First-principles data

When Si on B's site in zinc-blende BP (space group F-43m) (charge +1) is calculated with PBEsol, the shortest Si–P distance around Si (×4) is 2.16 Å and the Si–P bond-stretching force constant (4 nearest P neighbours) is 14.2 eV/Å².
We ran r2SCAN on Si substituting for Al in cubic aluminum monophosphide (in the q = +1 charge state) and found that its shortest Si–P distance around Si (×4) is 2.29 Å and its Si–P bond-stretching force constant (4 nearest P neighbours) is 7.0 eV/Å².